FeN [#216] by r²SCAN => calculated minimum direct band gap 0.83 eV